Simulation summary

[r2SCAN+D3(BJ)] Ge3Ga3Sb3SeS2 (P31m, trigonal): formation energy = -0.3 eV atom⁻¹
[r2SCAN0] In5AlP6 (Pmm2, orthorhombic), cell parameters taken from In5AlAs6: computed direct gap E_g,dir = 1.874 eV